crystal	symmetry	system	functional	remark	result	observed
monoclinic Ti8C3N4	C2/m, No. 12	-	r²SCAN	-	G-modulus 182 GPa; modulus of elasticity in tension 442 GPa	-
rhombohedral YZnPO	R-3m, No. 166	-	r²SCAN	-	maximum directional lattice thermal conductivity at 300 K from the Boltzmann transport equation with r2SCAN 9.80 W m-1 K-1	-
cubic Sr4MgIn3	Im-3m, No. 229	start: r²SCAN	G0W0 from r2SCAN	-	G0W0 quasiparticle lifetime of electrons 2 eV above the Fermi level 6.6 fs; electron IMFP at 2 eV (G0W0) 2.8 nm; G0W0 quasiparticle lifetime of holes 2 eV below the Fermi level 2.2 fs; hot-hole inelastic mean free path λh at 2 eV from one-shot GW 1.3 nm; electron IMFP at 5 eV (G0W0) 0.8 nm	-
monoclinic LiVP2O7	P21, No. 4	-	r2SCAN+rVV10	-	E_f -2.56 eV atom⁻¹	-
orthorhombic Ho5Pt2Te2	Cmcm, No. 63	-	HSE06	-	density 9.54 g/cm3; energy above the convex hull of competing phases 125 meV per atom	-
Ba(OH)I	Pnma	-	r²SCAN	-	magnetic moment 0.00 μB/atom	-
cubic Ga4Sb3As	P-43m, No. 215	-	HSE06	-	computed band gap 0.47 eV	GaAs0.25Sb0.75 (alloy, F-43m): band gap = 0.68 eV (polycrystal, 300 K, optical)
rhombohedral Lu6WO12	R-3, No. 148	-	r²SCAN	-	high-frequency dielectric constant ε∞ 4.38; frequency of the softest optical mode at the Brillouin-zone center 81 cm-1; maximum zone-center phonon frequency with LO-TO splitting 802 cm-1	-
orthorhombic CoNi2(110)	Immm, No. 71	-	r²SCAN	-	work function φ 4.99 eV	-
RbKP3	Fmmm	-	r²SCAN	-	volume per atom 30.6 Å³/atom	-
orthorhombic Ti2SnSi3	C2221, No. 20	-	r²SCAN	-	G-modulus 91 GPa; modulus of elasticity in tension 220 GPa	-
huntite-type NdGa3(BO3)4	-	-	r²SCAN	-	κph,a (300 K, r2SCAN BTE) 4.85 W m-1 K-1; lattice contribution to the thermal conductivity along b at 300 K (Boltzmann transport, r2SCAN meta-GGA) 4.85 W m-1 K-1; κph ∥ c (300 K, BTE, r2SCAN) 5.51 W m-1 K-1; κ-weighted median phonon MFP (r2SCAN, BTE, 300 K) 14.0 nm; isotopically pure average lattice thermal conductivity at 300 K (r2SCAN, BTE) 5.15 W m-1 K-1; four-phonon scattering rate of heat-carrying phonons normalized to their total rate at 300 K (Boltzmann equation, r2SCAN functional) 17.7 %	-
wurtzite GaAs	P63mc, No. 186	-	Boltzmann equation in r2SCAN	-	coherence fraction κC/(κP + κC) at 300 K from r2SCAN BTE calculations 0.00 %; anisotropy factor κ_lat(max)/κ_lat(min) at T = 300 K from the BTE with the r2SCAN meta-GGA 1.05; lowest directional κL at 300 K (r2SCAN) 36.5 W m-1 K-1; average frequency-normalised phonon linewidth at 300 K (Boltzmann transport, r2SCAN) 0.50 %; average lattice thermal conductivity at 300 K from the Boltzmann transport equation with r2SCAN 37.86 W m-1 K-1	GaAs (zincblende, F-43m): thermal conductivity = 0.44 W/(cm K) (300 K)
orthorhombic YCo3Ni2	Cmmm, No. 65	-	r²SCAN	-	density 7.77 g/cm3; energy above the convex hull of competing phases 58 meV per atom; cohesive energy 4.74 eV atom⁻¹; density of states at the Fermi energy 0.79 per eV per atom	-
tetragonal MgZn3Se4	I-42m, No. 121	-	PBEsol, with HSE06's band energies	-	acoustic-mode share of the resistance to electron transport, to the nearest 5 percent 0.00 %; electron momentum scattering time 56 fs; μe (best axis, full e–ph matrix elements) 610 cm² V⁻¹ s⁻¹; abs(S) at ne = 10¹⁸ cm⁻³ (same model) 220 uV/K; m*_DOS (electrons, HSE06 bands) 0.15 m0; electron mobility perpendicular to the c axis in a tetragonal, trigonal or hexagonal crystal 610 cm² V⁻¹ s⁻¹	-
rhombohedral Ga3VO7(02-21)	R3m, No. 160	-	r²SCAN	may be polar	surface energy γ 1.21 J/m^2	-